Simulation summary

With HSE12s, we obtain for LaNaO4Ti (space group P4/nmm) a theoretical bandgap of 4.65 eV.
With hybrid DFT (HSE06), we obtain for SiTaZr (space group P4/nmm) a theoretical bandgap of 0.00 eV.
With r2SCAN+D3(BJ), we obtain for a nanosheet of Se2V (space group R3m) (1 ML) a theoretical bandgap of 0.65 eV.
With r2SCAN+rVV10, we obtain for ZrMnGe2 (space group P4/nmm) a theoretical bandgap of 0.00 eV.
Calculations on the (110) surface of Ru4PdSi5 (space group P4/mmm) (6.2 Å film) with optB88-vdW yield a theoretical bandgap of 0.00 eV.
With hybrid DFT (HSE06), we obtain for the (110) surface of V2MoAu (space group P4/mmm) (11.0 Å film) a theoretical bandgap of 0.00 eV.
Calculations on the (1 0 0) face of CoRuSi2Ti2 (space group Pmn21) (d_slab = 3.8 Å) with DFT (r2SCAN) yield a theoretical bandgap of 0.00 eV.
With r2SCAN+D3(BJ)-ATM, we obtain for FrHO (space group Cmc21) a theoretical bandgap of 3.71 eV.